substrate-free HfO2 film 6 cation layers thick, cut parallel to the (010) plane of the monoclinic P21/c crystal, with 1 HF taken up on each face per 26 Å² cell by one-shot HSE06 on r²SCAN+rVV10 orbitals and geometries (remark: not checked against measurements) → surface formation energy (mean of both faces, relative to the crystal and free HF at 0 K) 0.35 J m-2, energy measured from the monoclinic (P21/c) bulk and a reservoir of free HF at 0 K 94.8 meV per cation, reaction energy per HF taken up by the bare film (negative if exothermic) -1.787 eV
a free-standing (001) film of 5 cation layers cut from antipolar orthorhombic (Pbca) Hf0.5Zr0.5O2, indexed on a 10.0 × 5.2 × 5.1 Å cell, Hf and Zr in alternate planes, bare by r²SCAN+rVV10 (remark: not checked against measurements) → surface formation energy (mean of both faces) 2.13 J m-2, energy difference E − E_m (m: bulk monoclinic P21/c phase) 721.0 meV per cation, ΔE_bulk of the parent phase relative to the m-phase (P21/c) 22.0 meV per cation, magnitude of the vacuum potential step across the slab 0.00 eV
a free-standing (110) film of 5 cation layers cut from polar orthorhombic (Pca21) ZrO2, polar axis c, bare by PBEsol on r²SCAN+rVV10 geometries (remark: not checked against measurements) → surface formation energy (mean of both faces) 1.64 J m-2, energy difference E − E_m (m: bulk monoclinic P21/c phase) 811.8 meV per cation, ΔE_bulk of the parent phase relative to the m-phase (P21/c) 52.3 meV per cation, magnitude of the vacuum potential step across the slab 0.13 eV